{"compound": "W2CuSn", "space_group": "P3", "method": "r2SCAN meta-GGA", "energy of formation [eV per atom]": 0.07}
{"compound": "MgFeAg2", "space_group": "Pmma", "method": "r2SCAN meta-GGA", "energy of formation [eV per atom]": -0.04}
{"compound": "Sc3MoN5", "space_group": "P1", "method": "r2SCAN meta-GGA", "energy of formation [eV per atom]": -1.46}
{"compound": "CoPdZrO6", "space_group": "Pca21", "method": "r2SCAN+U", "energy of formation [eV per atom]": -1.71}
{"compound": "RhInSb2", "space_group": "P21/c", "method": "r2SCAN+rVV10", "energy of formation [eV per atom]": -0.33}
{"compound": "Li2IrPtCdAl3", "space_group": "Pmm2", "method": "r2SCAN+rVV10", "energy of formation [eV per atom]": -0.66}
{"compound": "MgInSiN3", "space_group": "Cc", "method": "r2SCAN meta-GGA", "energy of formation [eV per atom]": -0.92}
{"compound": "CaZnUO5", "space_group": "Pca21", "method": "r2SCAN meta-GGA", "energy of formation [eV per atom]": -2.95}